Simulation summary

According to r²SCAN+rVV10, averaged at 300 K, infinite-layer SrFeO2 (P4/mmm) has a mean hole effective mass mh* of 0.81 mₑ.
According to a calculation of effective masses (r²SCAN on HSE06's structure, without spin-orbit coupling), trigonal LuSnSbO6 (P312) has a mean hole effective mass mh* of 5.52 mₑ, an electron DOS mass of 0.35 mₑ, a m*e along the lightest axis of 0.34 mₑ, an effective electron mass mn* in the direction of largest mass of 0.40 mₑ, a CB to CB+1 separation ΔE at the CBM k-point of 3.49 eV and a valence-band DOS effective mass of 20.94 mₑ.